Simulation summary

According to HSE06 hybrid DFT, Zr(SO4)2 (Pnma) has a calculated direct band gap of 5.51 eV.

At the r2SCAN meta-GGA level, ordered Cs0.5Li1.5Te (C2/m) shows a calculated direct band gap of 3.15 eV.

At the HSE06 hybrid DFT level, NdPa2O6 (P-3m1) (remark: 4f levels left out) shows a calculated direct band gap of 0.95 eV.

At the HSE06 hybrid DFT level, MgGa2SiN4 (Pmn2_1) shows a calculated direct band gap of 4.54 eV, a D_calc of 4.69 g cm⁻³ and an E_hull (compound itself excluded from the hull) of 5 meV/atom.